Relaxed structures from a DFT study of these cases:
- a C dangling bond (backed by three Si) with added O near the interface of SiO2 on the polar faces of 4H-SiC
- a C dangling bond (backed by three Si) near the interface of SiO2 on the polar faces of 4H-SiC

They can include metastable forms and reference structures, such as a clean host or a free molecule. Learned potentials proposed many of the starting structures, and made any amorphous part.

A periodic cell (C91H7O64Si120, charge +1), relaxed in r2SCAN:
282
Lattice="11.0972 0 0 -0.4268 11.089 0 -0.8096 0.6209 25.9901" pbc="T T T"
O 0.806 8.555 0.121
C 4.06 4.641 0.486
C 4.952 1.66 0.632
C 3.252 7.618 0.592
C 7.963 1.053 0.734
C 1.887 2.384 0.743
C 0.983 5.304 0.709
C 6.173 6.858 0.682
C 8.217 9.033 0.696
C 2.376 10.633 0.729
C 10.861 0.102 0.762
C 10.015 3.053 0.777
C 7.023 3.89 0.767
C 9.144 6.039 0.797
C 5.301 9.832 0.77
C -0.15 8.203 0.903
Si 3.63 2.908 1.219
Si 2.768 5.86 1.16
Si 5.733 5.131 1.284
Si 4.929 8.086 1.322
Si 2.141 8.904 1.27
Si 7.007 10.348 1.269
Si 1.469 0.669 1.377
Si 6.598 2.186 1.353
Si 0.609 3.571 1.378
Si 8.718 4.293 1.385
Si 7.841 7.315 1.353
Si 9.826 9.59 1.443
Si 4.071 11.092 1.356
Si 9.634 1.376 1.494
Si -0.285 6.44 1.491
C 3.615 2.904 3.149
C 2.747 5.848 3.107
C 1.867 8.803 3.134
C 1.465 0.674 3.248
C 6.587 2.157 3.235
C 5.721 5.116 3.183
C 7.865 7.321 3.229
C 4.877 8.077 3.201
C 7.023 10.322 3.188
C 4.032 11.047 3.229
C 9.595 1.393 3.327
C 0.613 3.611 3.254
C 8.726 4.357 3.255
C -0.241 6.561 3.314
C 9.967 9.533 3.291
Si 5.302 3.393 3.842
Si 2.337 4.128 3.817
Si 4.445 6.344 3.818
Si 1.493 7.067 3.828
Si 6.585 8.58 3.841
Si 3.607 9.315 3.84
Si 6.163 0.438 3.869
Si 3.18 1.188 3.854
Si 0.204 1.898 3.922
Si 8.288 2.636 3.895
Si 10.43 4.822 3.911
Si 7.427 5.594 3.856
Si 9.557 7.803 3.905
Si 0.604 10.04 3.86
Si 8.699 10.774 3.924
C 5.305 3.385 5.738
C 2.336 4.13 5.725
C 7.434 5.599 5.742
C 4.447 6.347 5.717
C 1.486 7.082 5.722
C 6.582 8.571 5.733
C 3.59 9.306 5.732
C 6.161 0.421 5.753
C 3.176 1.179 5.75
C 0.194 1.899 5.79
C 8.289 2.635 5.769
C 10.434 4.847 5.775
C 9.574 7.809 5.772
C 0.616 10.029 5.752
C 8.712 10.763 5.789
Si 1.476 0.671 6.402
Si 9.572 1.404 6.398
Si 6.577 2.143 6.384
Si 3.606 2.898 6.388
Si 0.636 3.629 6.388
Si 8.717 4.363 6.383
Si 5.721 5.114 6.364
Si 2.756 5.849 6.377
Si -0.222 6.581 6.374
Si 7.853 7.33 6.371
Si 4.874 8.07 6.366
Si 1.897 8.801 6.384
Si 10.003 9.536 6.402
Si 7.003 10.283 6.408
Si 4.026 11.031 6.387
C 5.719 5.117 8.242
C -0.217 6.587 8.243
C 7.855 7.337 8.239
C 1.472 0.673 8.286
C 9.571 1.398 8.262
C 6.575 2.132 8.26
C 3.607 2.89 8.281
C 0.639 3.632 8.259
C 8.724 4.363 8.251
C 2.752 5.848 8.272
C 4.878 8.07 8.258
C 1.9 8.801 8.27
C 10.007 9.541 8.279
C 7.007 10.285 8.29
C 4.027 11.023 8.279
Si 6.985 3.864 8.846
Si 9.156 6.119 8.834
Si 7.868 0.924 8.925
Si 4.876 1.656 8.943
Si 1.904 2.405 8.93
Si 10.034 3.112 8.861
Si 4.026 4.614 8.921
Si 1.048 5.351 8.916
Si 6.156 6.837 8.894
Si 3.181 7.571 8.918
Si 0.192 8.306 8.906
Si 8.291 9.051 8.911
Si 5.301 9.789 8.927
Si 2.325 10.526 8.918
Si -0.67 11.272 8.915
C 10.046 3.1 10.717
C 6.979 3.854 10.693
C 9.157 6.125 10.68
C 7.873 0.927 10.83
C 1.902 2.413 10.831
C 4.032 4.614 10.825
C 1.047 5.348 10.822
C 6.16 6.835 10.787
C 3.187 7.573 10.821
C 0.189 8.3 10.793
C 8.291 9.05 10.801
C 5.304 9.788 10.827
C 2.321 10.528 10.803
C -0.673 11.279 10.803
C 4.874 1.654 10.867
Si 8.726 4.36 11.115
Si 1.467 0.679 11.418
Si 5.765 5.098 11.4
Si -0.262 6.566 11.409
Si 7.876 7.304 11.4
Si 1.892 8.804 11.428
Si 10.009 9.548 11.408
Si 9.582 1.431 11.465
Si 6.6 2.168 11.461
Si 3.596 2.905 11.507
Si 0.599 3.627 11.466
Si 2.759 5.849 11.463
Si 4.896 8.065 11.473
Si 7.015 10.283 11.45
Si 4.016 11.002 11.486
C 8.734 4.343 12.838
C 1.473 0.681 13.272
C 5.81 5.084 13.278
C -0.289 6.538 13.308
C 7.896 7.275 13.294
C 1.874 8.8 13.3
C 10.012 9.562 13.275
C 7.017 10.282 13.336
C 9.58 1.456 13.44
C 6.615 2.179 13.391
C 0.561 3.63 13.417
C 2.779 5.863 13.367
C 4.915 8.058 13.413
C 4.015 10.983 13.405
C 3.579 2.924 13.466
Si 7.631 5.442 13.813
Si 8.351 2.883 13.896
Si 10.191 4.797 13.866
Si 4.55 6.302 13.935
Si 1.417 7.077 13.909
Si 9.592 7.819 13.862
Si 0.614 10.049 13.898
Si 8.725 10.781 13.944
Si 6.164 0.43 13.973
Si 3.161 1.151 13.97
Si 0.223 1.878 14.003
Si 5.343 3.416 13.973
Si 6.658 8.53 13.978
Si 3.553 9.219 14.043
Si 2.243 4.199 14.052
C 8.714 4.411 15.163
H 1.256 7.151 15.356
O 9.535 7.952 15.492
O 0.67 10.217 15.543
O 6.052 0.428 15.587
O 2.959 1.032 15.601
O 5.507 3.625 15.604
O 4.788 6.165 15.564
O 6.986 8.569 15.61
O 8.73 10.525 15.576
O 0.432 1.666 15.662
O 1.992 4.481 15.667
O 3.327 8.941 15.658
Si 8.484 9.014 16.148
Si 1.534 0.55 16.232
H 8.694 4.452 16.249
Si 5.183 4.914 16.533
Si 6.225 0.739 17.149
H 10.406 1.757 17.086
Si 2.397 5.131 17.107
O 2.44 6.747 17.105
Si 3.084 8.241 17.119
O 7.449 1.78 17.309
O 3.878 4.567 17.421
O 6.276 5.281 17.661
O 8.758 8.962 17.715
O 4.888 1.442 17.753
O 4.549 8.171 17.788
O 1.229 11.508 17.832
O 10.02 1.528 17.944
O 6.09 10.398 17.868
O 2.1 9.106 18.072
O 1.495 4.571 18.329
Si 8.61 2.149 18.373
O 8.725 3.77 18.514
Si 5.585 9.059 18.637
O 8.955 6.477 18.699
Si 8.397 7.982 18.946
Si 1.484 10.326 18.94
Si 4.56 2.208 19.147
O 6.785 8.061 19.058
O 2.993 2.582 19.271
Si 5.884 5.036 19.257
O 5.489 3.48 19.416
Si 8.704 5.072 19.48
Si 1.883 3.681 19.642
O 0.067 10.016 19.642
H 4.835 5.931 19.734
O 8.17 1.44 19.765
O 4.854 9.55 19.98
O 7.232 5.225 20.138
O 0.527 2.98 20.191
O 2.504 10.668 20.175
O 4.973 1.162 20.303
O 9.061 8.574 20.285
O 9.802 4.86 20.643
Si 4.059 10.761 20.666
Si -0.994 9.686 20.812
O 2.444 4.622 20.871
Si 8.681 1.157 21.262
Si -0.516 3.591 21.283
O 9.263 10.975 21.319
O 9.526 2.465 21.731
O 1.058 6.675 21.721
O -0.2 9.029 22.071
O 7.363 0.92 22.198
Si 1.655 5.226 22.153
O 4.519 10.659 22.223
O 0.409 4.208 22.492
Si 0.231 7.633 22.729
Si 5.634 11.514 23.041
O 9.997 6.809 23.207
O 2.539 5.482 23.491
O 5.251 1.562 23.828
O 1.23 7.878 23.99
O 8.826 4.477 24.105
O 4.185 3.721 24.224
O 3.998 8.245 24.237
O 2.66 1.624 24.334
O 9.736 2.03 24.323
O 5.082 6.013 24.296
O 6.724 8.236 24.28
O 2.379 10.132 24.322
O 6.183 10.65 24.287
O 0.024 11.337 24.299
O 8.75 10.349 24.364
Si 9.608 5.883 24.457
Si 3.691 5.181 24.583
Si 4.118 2.223 24.731
Si 2.487 8.571 24.711
Si 5.349 7.527 24.799
Si 7.33 9.674 24.821
Si 1.523 11.369 24.859
Si 9.649 11.63 24.876
Si 8.782 3.131 25.037
O 7.423 2.163 25.33
O -0.082 5.652 25.286
O 8.592 6.786 25.362
H 0.991 3.018 25.638
H 6.244 4.49 25.663
H 4.469 10.467 25.667

A periodic cell (C91H7O64Si120, charge +1, net moment 2 μB), relaxed in r2SCAN:
282
Lattice="11.0972 0 0 -0.4268 11.089 0 -0.8096 0.6209 25.9901" pbc="T T T"
C 4.063 4.647 0.49
C 4.936 1.644 0.639
C 3.17 7.633 0.597
C 10.859 0.117 0.744
C 7.963 1.057 0.721
C 1.888 2.393 0.747
C 0.98 5.313 0.709
C 6.164 6.873 0.687
C 0.17 8.263 0.714
C 8.278 9.04 0.681
C 2.314 10.574 0.735
C 10.014 3.066 0.778
C 7.036 3.904 0.766
C 9.181 6.083 0.788
C 5.302 9.826 0.769
Si 3.631 2.91 1.225
Si 2.767 5.861 1.165
Si 6.595 2.187 1.342
Si 5.738 5.14 1.284
Si 7.847 7.337 1.347
Si 4.888 8.095 1.321
Si 7.026 10.342 1.26
Si 1.462 0.675 1.375
Si 0.606 3.575 1.383
Si 8.733 4.314 1.395
Si 1.984 8.853 1.361
Si 9.915 9.568 1.407
Si 4.042 11.06 1.353
Si 9.628 1.381 1.489
Si -0.243 6.499 1.491
C 2.752 5.851 3.115
C 1.47 0.676 3.249
C 6.595 2.159 3.227
C 3.621 2.906 3.152
C 5.729 5.119 3.184
C 7.877 7.327 3.224
C 4.877 8.079 3.204
C 1.896 8.808 3.22
C 7.034 10.32 3.179
C 4.033 11.043 3.229
C 9.604 1.395 3.32
C 0.62 3.617 3.255
C 8.736 4.364 3.259
C -0.223 6.578 3.304
C 10.005 9.522 3.255
Si 5.31 3.395 3.841
Si 2.345 4.131 3.822
Si 4.452 6.346 3.822
Si 6.59 8.579 3.835
Si 6.17 0.439 3.859
Si 3.187 1.189 3.856
Si 0.211 1.901 3.921
Si 8.295 2.638 3.892
Si 10.441 4.833 3.908
Si 7.434 5.601 3.856
Si 1.507 7.071 3.858
Si 9.57 7.809 3.899
Si 3.618 9.317 3.866
Si 0.622 10.042 3.884
Si 8.717 10.766 3.902
C 6.17 0.422 5.747
C 5.313 3.386 5.737
C 2.344 4.131 5.728
C 7.442 5.602 5.741
C 4.454 6.349 5.722
C 1.494 7.079 5.743
C 6.59 8.571 5.729
C 3.184 1.179 5.753
C 0.202 1.903 5.789
C 8.297 2.637 5.766
C 10.443 4.854 5.772
C 9.584 7.814 5.769
C 3.606 9.309 5.752
C 0.622 10.035 5.768
C 8.725 10.76 5.774
Si 1.483 0.676 6.408
Si 9.58 1.403 6.392
Si 6.585 2.143 6.382
Si 3.614 2.899 6.39
Si 0.643 3.633 6.389
Si 8.725 4.366 6.38
Si 5.729 5.116 6.365
Si 2.765 5.848 6.387
Si -0.216 6.584 6.38
Si 7.862 7.332 6.37
Si 4.885 8.071 6.374
Si 1.908 8.804 6.395
Si 10.011 9.538 6.406
Si 7.013 10.283 6.399
Si 4.037 11.033 6.393
C 8.73 4.363 8.25
C 5.727 5.117 8.243
C -0.212 6.588 8.248
C 7.862 7.338 8.239
C 1.479 0.676 8.291
C 9.577 1.397 8.258
C 6.582 2.133 8.259
C 3.614 2.892 8.284
C 0.645 3.634 8.26
C 2.759 5.848 8.279
C 4.886 8.07 8.263
C 1.907 8.803 8.278
C 10.012 9.542 8.282
C 7.015 10.286 8.285
C 4.035 11.026 8.284
Si 6.992 3.864 8.846
Si 9.162 6.12 8.836
Si 7.874 0.924 8.923
Si 4.883 1.658 8.946
Si 1.911 2.407 8.932
Si 10.039 3.112 8.859
Si 4.034 4.614 8.925
Si 1.053 5.352 8.92
Si 6.164 6.837 8.897
Si 3.189 7.572 8.924
Si 0.198 8.307 8.91
Si 8.296 9.052 8.912
Si 5.309 9.79 8.928
Si 2.332 10.529 8.922
Si -0.664 11.273 8.917
C 10.05 3.1 10.716
C 6.984 3.853 10.694
C 9.161 6.124 10.681
C 7.878 0.927 10.83
C 1.907 2.414 10.833
C 4.038 4.614 10.828
C 1.051 5.348 10.824
C 6.166 6.835 10.79
C 3.193 7.573 10.825
C 0.193 8.3 10.796
C 8.296 9.05 10.802
C 5.309 9.788 10.828
C 2.327 10.529 10.806
C -0.668 11.279 10.804
C 4.88 1.655 10.87
Si 8.731 4.359 11.116
Si 1.472 0.68 11.42
Si 5.771 5.097 11.402
Si -0.258 6.566 11.411
Si 7.881 7.304 11.402
Si 1.896 8.804 11.43
Si 10.013 9.548 11.409
Si 9.586 1.43 11.466
Si 6.605 2.168 11.463
Si 3.601 2.906 11.51
Si 0.603 3.626 11.467
Si 2.764 5.849 11.466
Si 4.901 8.065 11.475
Si 7.02 10.284 11.452
Si 4.021 11.002 11.488
C 8.738 4.342 12.839
C 1.476 0.681 13.274
C 5.814 5.083 13.281
C -0.286 6.537 13.31
C 7.9 7.274 13.296
C 1.877 8.8 13.302
C 10.015 9.562 13.277
C 7.021 10.282 13.337
C 9.583 1.455 13.441
C 6.618 2.178 13.393
C 0.564 3.629 13.417
C 2.782 5.862 13.369
C 4.918 8.057 13.415
C 4.018 10.983 13.406
C 3.582 2.924 13.468
Si 7.635 5.441 13.815
Si 8.354 2.882 13.898
Si 10.194 4.796 13.867
Si 4.553 6.301 13.938
Si 1.42 7.076 13.91
Si 9.595 7.819 13.864
Si 0.617 10.049 13.898
Si 8.728 10.78 13.947
Si 6.167 0.428 13.974
Si 3.163 1.15 13.972
Si 0.225 1.877 14.004
Si 5.346 3.415 13.975
Si 6.661 8.53 13.979
Si 3.555 9.218 14.044
Si 2.245 4.198 14.053
C 8.718 4.41 15.164
H 1.259 7.152 15.357
O 9.537 7.951 15.494
O 0.672 10.216 15.543
O 6.052 0.423 15.588
O 2.959 1.031 15.603
O 5.508 3.624 15.607
O 4.787 6.163 15.567
O 6.987 8.567 15.611
O 8.732 10.522 15.579
O 0.43 1.665 15.664
O 1.988 4.48 15.667
O 3.326 8.937 15.659
Si 1.532 0.55 16.232
Si 8.485 9.011 16.15
H 8.698 4.451 16.25
Si 5.179 4.911 16.536
H 10.398 1.745 17.102
Si 2.391 5.126 17.108
O 2.435 6.743 17.107
Si 3.078 8.237 17.12
Si 6.218 0.734 17.151
O 7.442 1.775 17.312
O 3.871 4.562 17.42
O 6.268 5.278 17.667
O 8.751 8.954 17.718
O 4.88 1.438 17.751
O 4.541 8.166 17.792
O 1.222 11.507 17.831
O 6.081 10.393 17.871
O 10.008 1.515 17.958
O 2.089 9.103 18.067
O 1.486 4.564 18.328
Si 8.598 2.141 18.381
O 8.715 3.762 18.518
Si 5.577 9.055 18.641
O 8.944 6.468 18.704
Si 8.388 7.974 18.948
Si 1.471 10.322 18.936
Si 4.547 2.203 19.144
O 6.776 8.057 19.062
O 2.979 2.572 19.265
Si 5.872 5.031 19.262
O 5.473 3.476 19.417
Si 8.691 5.063 19.486
Si 1.87 3.672 19.64
O 0.051 10.012 19.633
H 4.824 5.928 19.738
O 8.147 1.438 19.773
O 4.844 9.545 19.983
O 7.219 5.216 20.144
O 0.513 2.973 20.19
O 2.489 10.661 20.173
O 4.959 1.155 20.299
O 9.054 8.564 20.287
O 9.786 4.848 20.651
Si 4.043 10.755 20.664
Si 10.093 9.681 20.807
O 2.436 4.607 20.87
Si 8.66 1.146 21.268
Si -0.529 3.579 21.288
O 9.246 10.967 21.311
O 9.512 2.451 21.737
O 1.042 6.659 21.703
Si 1.645 5.216 22.148
O -0.2 9.027 22.061
O 7.342 0.905 22.209
O 4.492 10.657 22.224
O 0.402 4.196 22.493
Si 0.23 7.629 22.713
Si 5.604 11.512 23.047
O 9.993 6.808 23.192
O 2.532 5.474 23.485
O 5.222 1.569 23.822
O 1.262 7.859 23.948
O 8.831 4.491 24.097
O 4.166 3.718 24.241
O 9.784 2.085 24.328
O 5.074 6.021 24.295
O 3.985 8.252 24.27
O 6.717 8.251 24.278
O 2.368 10.134 24.311
O 8.659 10.471 24.292
O 6.115 10.641 24.306
O -0.002 11.302 24.299
O 2.627 1.615 24.366
Si 9.6 5.902 24.449
Si 3.684 5.187 24.582
Si 4.091 2.217 24.739
Si 2.467 8.578 24.718
Si 5.344 7.536 24.804
Si 7.313 9.701 24.805
Si 1.494 11.346 24.869
Si 9.629 11.664 24.853
Si 8.791 3.152 25.035
O 7.446 2.159 25.316
O -0.089 5.706 25.291
O 8.534 6.75 25.356
O -0.692 8.802 25.441
H 0.993 3.025 25.642
H 6.259 4.511 25.662
H 4.464 10.459 25.667

A periodic cell (C91H7O64Si120, net moment 1 μB), relaxed in r2SCAN:
282
Lattice="11.0972 0 0 -0.4268 11.089 0 -0.8096 0.6209 25.9901" pbc="T T T"
C 4.065 4.639 0.494
C 4.939 1.643 0.647
C 3.18 7.628 0.614
C 7.964 1.044 0.731
C 0.982 5.273 0.702
C 6.164 6.865 0.699
C 8.279 9.035 0.71
C 10.854 0.139 0.774
C 1.891 2.382 0.755
C 10.006 3.062 0.769
C 7.029 3.889 0.782
C 9.138 6.023 0.799
C 5.309 9.823 0.785
C 2.345 10.587 0.764
C 0.217 8.45 0.861
Si 3.63 2.905 1.228
Si 2.753 5.855 1.153
Si 6.598 2.179 1.347
Si 5.739 5.133 1.29
Si -0.252 6.531 1.308
Si 7.858 7.32 1.345
Si 4.887 8.088 1.327
Si 7.035 10.329 1.274
Si 1.469 0.67 1.385
Si 0.604 3.569 1.373
Si 8.724 4.302 1.412
Si 1.97 8.853 1.361
Si 9.937 9.565 1.424
Si 4.052 11.06 1.368
Si 9.629 1.387 1.493
C 2.751 5.85 3.111
C 6.597 2.156 3.237
C 3.622 2.907 3.159
C 5.729 5.118 3.192
C -0.227 6.593 3.217
C 7.879 7.325 3.228
C 4.882 8.08 3.214
C 1.918 8.825 3.24
C 7.037 10.321 3.196
C 4.042 11.047 3.246
C 1.473 0.68 3.263
C 9.601 1.401 3.331
C 0.619 3.615 3.253
C 8.731 4.352 3.276
C 9.995 9.548 3.287
Si 5.312 3.394 3.841
Si 2.341 4.134 3.812
Si 4.449 6.348 3.818
Si 1.493 7.081 3.821
Si 6.596 8.578 3.835
Si 6.174 0.438 3.867
Si 3.189 1.189 3.859
Si 0.21 1.906 3.921
Si 8.297 2.637 3.901
Si 10.445 4.855 3.868
Si 7.438 5.6 3.854
Si 9.583 7.814 3.872
Si 3.618 9.318 3.874
Si 0.624 10.043 3.886
Si 8.721 10.77 3.915
C 5.315 3.388 5.744
C 2.344 4.133 5.727
C 7.442 5.605 5.745
C 4.454 6.351 5.724
C 1.49 7.081 5.728
C 6.593 8.573 5.736
C 6.172 0.425 5.759
C 3.186 1.181 5.762
C 0.201 1.906 5.796
C 8.297 2.638 5.779
C 10.446 4.864 5.754
C 9.588 7.814 5.76
C 3.613 9.312 5.765
C 0.625 10.04 5.777
C 8.723 10.767 5.79
Si 1.483 0.679 6.407
Si 9.58 1.405 6.396
Si 6.586 2.146 6.385
Si 3.614 2.902 6.387
Si 0.641 3.64 6.377
Si 8.73 4.371 6.37
Si 5.73 5.12 6.362
Si 2.761 5.853 6.375
Si -0.214 6.588 6.367
Si 7.868 7.335 6.362
Si 4.888 8.074 6.374
Si 1.909 8.804 6.386
Si 10.012 9.539 6.399
Si 7.015 10.286 6.403
Si 4.039 11.035 6.396
C 8.734 4.368 8.249
C 5.728 5.121 8.246
C -0.211 6.591 8.245
C 7.865 7.342 8.239
C 1.48 0.68 8.296
C 9.579 1.401 8.267
C 6.582 2.136 8.267
C 3.614 2.896 8.287
C 0.644 3.639 8.258
C 2.759 5.852 8.277
C 4.889 8.072 8.269
C 1.908 8.804 8.279
C 10.013 9.543 8.284
C 7.015 10.288 8.294
C 4.036 11.03 8.292
Si 6.995 3.868 8.843
Si 9.165 6.123 8.832
Si 7.875 0.927 8.925
Si 4.883 1.662 8.946
Si 1.91 2.411 8.929
Si 10.041 3.117 8.857
Si 4.034 4.619 8.921
Si 1.054 5.356 8.913
Si 6.167 6.84 8.894
Si 3.19 7.574 8.92
Si 0.199 8.309 8.905
Si 8.298 9.055 8.91
Si 5.31 9.792 8.929
Si 2.332 10.531 8.921
Si -0.663 11.275 8.915
C 10.052 3.104 10.719
C 6.986 3.857 10.695
C 9.163 6.127 10.682
C 7.879 0.93 10.835
C 1.908 2.418 10.836
C 4.038 4.618 10.829
C 1.052 5.351 10.825
C 6.167 6.838 10.792
C 3.193 7.576 10.827
C 0.194 8.303 10.797
C 8.297 9.053 10.806
C 5.31 9.792 10.834
C 2.327 10.532 10.81
C -0.667 11.282 10.808
C 4.88 1.659 10.875
Si 8.733 4.363 11.115
Si 1.473 0.683 11.42
Si 5.772 5.101 11.4
Si -0.257 6.569 11.407
Si 7.883 7.307 11.4
Si 1.897 8.807 11.429
Si 10.014 9.55 11.409
Si 9.588 1.434 11.464
Si 6.606 2.172 11.462
Si 3.601 2.909 11.509
Si 0.604 3.63 11.466
Si 2.765 5.852 11.464
Si 4.902 8.067 11.474
Si 7.021 10.287 11.453
Si 4.021 11.006 11.489
C 8.738 4.345 12.84
C 1.477 0.684 13.278
C 5.815 5.086 13.282
C -0.285 6.54 13.31
C 7.901 7.277 13.297
C 1.878 8.803 13.304
C 10.017 9.565 13.279
C 7.021 10.285 13.342
C 9.584 1.458 13.445
C 6.619 2.182 13.396
C 0.565 3.632 13.421
C 2.783 5.865 13.371
C 4.919 8.06 13.418
C 4.019 10.986 13.412
C 3.583 2.927 13.473
Si 7.636 5.444 13.815
Si 8.355 2.886 13.898
Si 10.195 4.799 13.867
Si 4.553 6.304 13.938
Si 1.421 7.079 13.91
Si 9.596 7.821 13.863
Si 0.618 10.051 13.9
Si 8.729 10.783 13.948
Si 6.168 0.433 13.977
Si 3.163 1.153 13.977
Si 0.226 1.88 14.008
Si 5.347 3.418 13.976
Si 6.662 8.532 13.979
Si 3.556 9.221 14.046
Si 2.247 4.201 14.054
C 8.719 4.414 15.166
H 1.26 7.153 15.357
O 9.539 7.951 15.494
O 0.671 10.217 15.547
O 6.052 0.435 15.593
O 2.957 1.032 15.609
O 5.509 3.627 15.609
O 4.79 6.166 15.569
O 6.988 8.567 15.613
O 8.734 10.523 15.581
O 0.43 1.665 15.67
O 1.992 4.483 15.671
O 3.326 8.944 15.664
Si 1.531 0.549 16.24
Si 8.487 9.011 16.15
H 8.699 4.454 16.252
Si 5.183 4.916 16.537
H 10.394 1.748 17.109
Si 2.394 5.131 17.111
O 2.439 6.748 17.108
Si 3.078 8.243 17.124
Si 6.217 0.741 17.157
O 7.438 1.783 17.324
O 3.876 4.568 17.423
O 6.273 5.282 17.667
O 8.756 8.951 17.717
O 4.877 1.438 17.762
O 4.541 8.173 17.795
O 1.22 11.502 17.841
O 6.085 10.397 17.869
O 10.003 1.512 17.963
O 2.09 9.104 18.076
O 1.491 4.574 18.332
Si 8.597 2.141 18.396
O 8.72 3.762 18.532
Si 5.58 9.06 18.644
O 8.948 6.467 18.707
Si 8.391 7.974 18.95
Si 1.474 10.32 18.953
O 6.779 8.057 19.054
Si 4.549 2.208 19.156
O 2.986 2.595 19.282
Si 5.879 5.033 19.263
O 5.486 3.476 19.414
Si 8.699 5.065 19.499
Si 1.873 3.694 19.656
H 4.827 5.926 19.737
O 0.062 10.004 19.661
O 8.146 1.433 19.782
O 4.853 9.554 19.985
O 7.223 5.223 20.147
O 0.517 2.987 20.194
O 2.502 10.663 20.18
O 4.961 1.162 20.31
O 9.05 8.566 20.286
O 9.792 4.853 20.663
Si 4.055 10.759 20.681
Si 10.09 9.673 20.83
O 2.427 4.645 20.876
Si 8.662 1.146 21.282
Si -0.521 3.583 21.304
O 9.244 10.965 21.315
O 9.522 2.45 21.729
O 1.004 6.666 21.753
O -0.234 9.014 22.091
O 7.346 0.915 22.218
Si 1.64 5.234 22.175
O 4.516 10.654 22.232
O 0.417 4.186 22.503
Si 0.186 7.624 22.779
Si 5.622 11.504 23.076
O 9.947 6.805 23.246
O 2.541 5.497 23.496
O 5.222 1.551 23.845
O 8.889 4.383 24.005
O 1.223 7.894 23.993
O 4.134 3.701 24.222
O 9.791 2.01 24.323
O 5.088 5.995 24.306
O 3.978 8.209 24.273
O 6.724 8.233 24.301
O 2.412 10.129 24.342
O 8.716 10.384 24.34
O 6.163 10.63 24.311
O 2.623 1.596 24.369
O 0.016 11.213 24.359
Si 9.558 5.822 24.462
Si 3.689 5.177 24.596
Si 2.47 8.567 24.748
Si 4.083 2.207 24.752
Si 5.349 7.513 24.821
Si 7.337 9.67 24.843
Si 1.517 11.325 24.91
Si 9.649 11.612 24.9
Si 8.81 3.105 25.021
O 7.454 2.131 25.32
O -0.116 5.611 25.277
O 8.343 6.453 25.351
H 0.998 3.009 25.65
H 6.27 4.504 25.678
H 4.47 10.461 25.683
O -0.854 8.197 25.837
